Simulation summary

Ni5CuAg2Ru4 (Cm, #8)
functional: DFT (r2SCAN)
remark: doubtful: it includes the strain energy of another functional's geometry
E_mix (ref. Ru2AgCu3 and Ru2AgNi3, both Amm2): 2.011 meV per atom